Computed values

crystal; functional; remark; result
the reaction cyclo[C(CH3)N(CH3)SiN(CH3)]* → SiN(C(CH3)(NCH3))(CH3)* on Ir(111); harmonic transition-state theory on r2SCAN+rVV10//rev-vdW-DF2; the same calculation in rev-vdW-DF2 missed its lab check on barriers; "log10 of the forward rate constant in s⁻¹ (200 °C) 5.9; log10 of the forward rate constant in s⁻¹ (300 °C) 7.1; log10 of the forward rate constant in s⁻¹ (400 °C) 8.0; log10 of the backward rate constant in s⁻¹ (300 °C) 4.7"
reaction CH₃NCH* + O* → CH₃NC* + OH* on the Mo(321) surface; harmonic transition-state theory on optB88-vdW//rev-vdW-DF2; the same calculation in rev-vdW-DF2 missed its lab check on barriers; "log10 of the forward rate constant in s⁻¹ (200 °C, per site at unit coverages) -0.5; log10 of the forward rate constant in s⁻¹ (300 °C, per site at unit coverages) 1.9; log10 of the forward rate constant in s⁻¹ (400 °C, per site at unit coverages) 3.6; log10 of the backward rate constant in s⁻¹ (300 °C, per site at unit coverages) 4.2"